Simulation summary

We ran vdW-DF-cx on Pt<sub>2</sub>MoW (space group I4/mmm, no. 139) and found that its volume per atom is 15.1 Å³ per atom. We ran DFT (PBEsol) on CdB<sub>2</sub>GeO<sub>6</sub> (space group R-3, no. 148) and found that its bulk elastic modulus is 159 GPa. When pyrite-type platinum diphosphide (space group Pa-3, no. 205) is calculated with MS-PBEl, the heat of formation is -0.72 eV/atom. When Ga<sub>2</sub>IrSc (space group Cmcm, no. 63) (ε_[010] = +3%, uniaxial) is calculated with r2SCAN meta-GGA, the DOS near E<sub>F</sub> (about ±0.2 eV) is 0.572 states/eV per atom, the energy relative to the unstrained structure is 6.272 meV per atom and the applied uniaxial stress (σ > 0 for tension) is 3.899 GPa.